First-principles data

With ωB97M-V/C-PCM//B3LYP-D4, we obtain for the aqueous oxidation of the Ge-Ge bond of Ge(GeH3)2(OH)-GeH3 (a cluster model of germanium) by H2O2 with HCl (3 further explicit waters, etchant at 1 mol/L, its parts already together, one-step oxidation) (remark: this method missed its lab check; the change with temperature is unreliable; ωB97M-V's barriers for Ge and SiGe are far above those from measured etch rates) a base-10 logarithm of the per-bond Eyring rate in s⁻¹ at 80 °C and a pre-associated etchant concentration of 1 mol L⁻¹ of -7.6.
With DFT-HSE06, we obtain for a carbon vacancy close to the interface between a SiO2 overlayer and 4H-SiC(11-20) (distance to interface 1: 2.3 Å, within 4H-SiC, site coordination: 4 Si) (remark: one site in one model; the carrier is trapped on other atoms nearby; involves a charge that breaks a bond of the interface's own; this method missed its lab check) a (+1/0) charge transition level above the VBM of amorphous SiO2 of 3.70 eV, an E_C − E_t (+1/0, a-SiO2) of 3.77 eV, a position of the 0/-1 charge transition level relative to the valence-band maximum of 4H-SiC of 2.34 eV, an ε(0/-1) relative to the conduction band minimum of 4H-SiC, measured downward of 0.80 eV, a (0/-1) charge transition level above the VBM of amorphous SiO2 of 4.73 eV and an E_C − E_t (0/-1, a-SiO2) of 2.74 eV.